{"formula": "NbTi2C3", "sg": "P-3m1", "case": "neutral H interstitial, 24-atom cell, from the pure elements", "xc": "PET-OMAD-S (machine-learned potential)", "defect formation enthalpy ΔHf [eV]": 0.76}